Task: estimate the r²SCAN-L result for orthorhombic LaY2C3O9F3 (Amm2) (remark: doubtful: the cell and its end members may not have kept one structure).
Answer: energy of mixing from LaCO3F and YCO3F in the P-62m structure 8.198 meV/atom